1. lithium ruthenium bismuth oxide (LiRuBi<sub>2</sub>O<sub>6</sub>) (space group R3), neutral V<sub>Bi</sub> defect (site 1 of 2), 30-atom host supercell: SCAN+rVV10 (remark: not the ground state) total spin moment per cell 6 μB, largest atomic spin magnetic moment 1.607 μB
2. BCo<sub>5</sub>Si<sub>2</sub>(101) surface (space group I4/mcm), slab thickness = 5.8 Å: r2SCAN meta-GGA surface formation energy 2.15 J/m²
3. HfSnS3Se (space group P3m1), Sb substituting for S (site 4 of 6), 1 in 18: DFT-LDA (remark: doubtful: the moment doesn't fit the electron count, so bands are partly filled on this k-mesh) total spin moment per cell 0.729 μB, largest atomic spin magnetic moment 0.255 μB
4. CaMgGa2Al (space group I-4m2), (100) surface, 4.2 Å film: HSE06 hybrid DFT density of states within about 0.2 eV of the Fermi energy 0.362 states/eV per atom
5. hafnium indium nitride (Hf<sub>6</sub>InN) (space group R-3), (11-20) surface plane, slab thickness = 8.4 Å: HSE06 hybrid DFT vacuum work function 3.66 eV
6. ordered MoGe<sub>0.75</sub>Si<sub>1.25</sub> (space group P4mm): r2SCAN meta-GGA density of states within about 0.4 eV of the Fermi energy 0.128 states/eV per atom
7. manganese iron sulfide (MnFeS<sub>3</sub>) (space group P2<sub>1</sub>/m), (010) surface plane, slab thickness = 8.1 Å: HSE06 hybrid DFT calculated band gap 0.00 eV
8. calcium lanthanum nitride (Ca<sub>2</sub>LaN<sub>2</sub>) (space group R-3m), neutral V<sub>Ca</sub> defect, 35-atom host supercell: r2SCAN+D3(BJ) density of states within about 0.4 eV of the Fermi energy 0.172 states/eV per atom
9. Cd3Zn5S4Te4 (space group P3m1), Bi substituting for Te (site 4 of 4), 1 in 12: r2SCAN meta-GGA (remark: doubtful: the moment doesn't fit the electron count, so bands are partly filled on this k-mesh) total spin moment per cell 0.574 μB, largest atomic spin magnetic moment 0.148 μB
10. PSb (space group P-1), neutral Sb<sub>P</sub> defect, 36-atom host supercell: rVV10 (remark: doubtful: the cells may differ in a second way, such as a distortion that only some of them made, so their differences needn't come from the stated change) density of states within about 0.4 eV of the Fermi energy 0.192 states/eV per atom
11. Ba<sub>2</sub>MgPd<sub>4</sub>In<sub>3</sub> intermetallic (space group C222), Sr<sub>Ba</sub> defect, 1 in every 6 substituted: r2SCAN meta-GGA cell length a 6.720 angstrom, b lattice parameter 6.754 angstrom, c-axis length 10.72 angstrom, average distance from the impurity site to the 18 nearest atoms 3.631 angstrom, relative change in volume per atom -0.896 %
12. Fe<sub>2</sub>Al intermetallic (space group P-3m1), (0001) surface plane, slab thickness = 5.1 Å: r2SCAN meta-GGA vacuum work function 4.37 eV
13. MgO<sub>4</sub>Se (space group Pnma), Br<sub>O</sub> defect (site 3 of 3), 1 in every 32 substituted: HSE06 hybrid DFT cell length a 8.997 angstrom, b lattice parameter 7.134 angstrom, c-axis length 5.110 angstrom, relative change in volume per atom 8.276 %
14. Ti<sub>2</sub>TaMo<sub>6</sub> intermetallic (space group C2/m), neutral V<sub>Ti</sub> defect, 27-atom host supercell: HSE06 hybrid DFT density of states within about 0.4 eV of the Fermi energy 0.624 states/eV per atom
15. Ti<sub>6</sub>PtAu intermetallic (space group Pm-3), Pd<sub>Au</sub> defect, 1 in every 4 substituted: HSE06 hybrid DFT density of states within about 0.4 eV of the Fermi energy 0.788 states/eV per atom
16. N<sub>2</sub>Si (space group Pa-3), Rh<sub>Si</sub> defect, 1 in every 16 substituted: HSE06 hybrid DFT calculated max. energy gap near E<sub>F</sub> 3.858 eV, calculated energy gap between occupied and unoccupied states 0.997 eV, total spin moment per cell 1 μB, largest atomic spin magnetic moment 0.516 μB